First-principles data

Q: What does DFT-r2SCAN give for the (105) surface of ThCoGe2 (space group Immm)?
A: The r2SCAN energy change on adsorption of H2 without dissociation is -0.36 eV.

Task: estimate the r²SCANh result for Sn7PdSr16O32 (space group P2/m, monoclinic).
Answer: calculated band gap in the presence of spin-orbit coupling 3.13 eV, crystallographic density Dx 5.79 g/cm³ and energy relative to the most stable decomposition products 6 meV atom⁻¹

Task: estimate the DFT-r2SCAN result for Hf12O23 (space group P1).
Answer: crystallographic density Dx 10.46 g/cm³, energy relative to the most stable decomposition products 47 meV atom⁻¹ and E_coh 7.75 eV/atom

Task: estimate the DFT-r2SCAN result for GaInZnO4 (space group P2/m, monoclinic).
Answer: V/N 11.7 Å³/atom